Calculated properties

According to r2SCAN, Au2Os2TaTi2(001) (I4/mmm) has a surface energy of 1.41 J m⁻².